Computed values

* low-density amorphous structure of InGaZnO4 at 4.75 grams per cubic centimetre, O atom (neighbours Zn at 1.89 Å (which has 4 O), In at 2.06 Å (5 O), In at 2.11 Å (5 O); H at 2.29 Å; 2.29 Å from the defect) at interstitial H (charge 0; as H on metal; nearest metals In at 2.3 Å, In at 2.5 Å, In at 2.6 Å, Ga at 2.7 Å and In at 2.8 Å): LAK on r2SCAN geometries (remark: a learned potential made the glass; the structure isn't a minimum in HSE06; this form is never the stable one in HSE06) isotropic ¹⁷O hyperfine coupling -52.4 MHz, principal ¹⁷O hyperfine value (smallest in size) -36.7 MHz, principal ¹⁷O hyperfine value (middle in size) -37.5 MHz, principal ¹⁷O hyperfine value (largest in size) -82.9 MHz